First-principles data

## F diffusion in bulk bcc Mo
DFT (r2SCAN) results
remark: this method missed its lab check
energy of the substitutional F above the most stable state of F there: 0.00 eV
energy of the interstitial F above the most stable state of F there: 0.35 eV

## F bulk diffusion in W (bcc)
DFT (PBEsol) results
remark: the same calculation in r2SCAN missed its lab check
energy of the substitutional F above the most stable state of F there: 0.00 eV
energy of the interstitial F above the most stable state of F there: 0.68 eV